Calculated properties

Formula & Case & Functional & Remark & Bulk energy change from the unstrained monoclinic (P21/c) phase to the parent crystal at the slab's strain [meV per cation] \\
\hline
a free-standing (011) film of 5 cation layers cut from polar orthorhombic (Pmn21) HfO2 & indexed on a 3.4 × 5.1 × 3.8 Å cell, at +1.5% biaxial strain, bare & one-shot HSE06 on r²SCAN+rVV10 orbitals and geometries & not checked against measurements & 148.0 \\
isolated slab with 6 metal-atom layers built from bulk P42/nmc ZrO$_{2}$ in the (110) orientation & indexing cell 3.6 × 3.6 × 5.2 Å, biaxial strain: +3%, adsorbates: none, symmetry: constrained & r²SCAN+rVV10 & not checked against measurements & 132.1 \\